crystal; symmetry; method; remark; result; measured
cubic PTO; -; RPBE; -; calculated bandgap energy 1.7 eV; -
Sn5S4Se; C2/m; SevenNet-l3i5 (machine-learned potential); without LO-TO splitting; highest-frequency Γ mode without LO–TO splitting 193 1/cm; -
SnGeN2; Ima2; GLLB-SC; -; calculated min. direct gap 2.078 eV; -
wurtzite cadmium sulphide; P63mc; GGA-PBE; -; "polycrystalline shear modulus in the Voigt-Reuss-Hill approximation 17.08 GPa; E_VRH 46.30 GPa; c11 77.45 GPa; c12 44.43 GPa; c13 37.76 GPa"; shear modulus 15 GPa, Young's modulus 41 GPa (polycrystal, 298 K), C11 83.1 GPa (greenockite, single crystal, 298 K, constant electric field), C12 54 GPa (greenockite, single crystal, 298 K), C13 46.2 GPa (single crystal, 298 K)